Crystal, Symmetry, Theory, Result
YSbSiO6, P312, r²SCAN, mean electron effective mass 0.52 m_e
PbSr2B6S12, Cc, r²SCAN, volume 22.2 Å³/atom